First-principles data

gaseous Me2S (name: dimethyl sulfide) was studied in r2SCAN-D4//ωB97X-D3(BJ), where its adiabatic ionisation energy equals 8.38 eV.

Within B2GP-PLYP-D3(BJ)//ωB97X-D3(BJ), gaseous AlHI (name: hydridoiodoaluminium) is found to have an adiabatic ionisation energy of 7.08 eV.

gaseous CH3CH2CH2CH2CH2CH2CH2CHSH was studied in ωB97M-V//ωB97X-D3(BJ) (remark: not checked against measurements), where its adiabatic ionisation energy equals 6.58 eV.

Within r2SCAN-D4//ωB97X-D3(BJ), gaseous GaMe2(CH2SiMe3) (name: dimethyl(trimethylsilylmethyl)gallium) (remark: not checked against measurements) is found to have an adiabatic ionisation energy of 7.85 eV.

Within r2SCAN-D4//ωB97X-D3(BJ), gaseous MnBr(CO)5 (name: bromopentacarbonylmanganese) (remark: not checked against measurements; the double hybrid and the other functionals disagree; a ground state's spin is unsure) is found to have an adiabatic ionisation energy of 8.75 eV.

Within CCSD(T)//ωB97X-D3(BJ), gaseous HfF3(NMe2) (name: (dimethylamido)trifluorohafnium) (remark: not checked against measurements; a structure keeps a stray imaginary mode) is found to have an adiabatic ionisation energy of 8.63 eV.

Within ωB97M-V//ωB97X-D3(BJ), gaseous WCl4(OMe2) (name: tetrachloro(dimethyl ether)tungsten) (remark: not checked against measurements) is found to have an adiabatic ionisation energy of 7.60 eV.

Within PBE0-D3(BJ)//ωB97X-D3(BJ), gaseous GeOF2 (name: difluorooxogermanium) (remark: not checked against measurements) is found to have an adiabatic ionisation energy of 11.32 eV, a vertical EA of 1.15 eV, an EA_ad of 2.53 eV and a VDE of the anion of 3.71 eV.